First-principles data

compound & symmetry & system & method & result \\
\hline
CoHf$_{3}$ & Cmcm, No. 63 & dilute Rh dopant & r2SCAN meta-GGA & dissolution energy of rhodium -1.84 eV; enthalpy of solution of Rh at saturation 0.07 eV; lattice volume change per dissolved rhodium atom 4.1 Å3 \\
Ru$_{3}$Te$_{8}$ & R$\bar{3}$, No. 148 & - & r2SCAN meta-GGA & theoretical density 8.00 g/cm^3; E$_{compound}$ − E$_{competing}$ phases 95 meV/atom; atomisation energy per atom 3.60 eV atom⁻¹; Fermi-level density of states 0.58 per eV per atom \\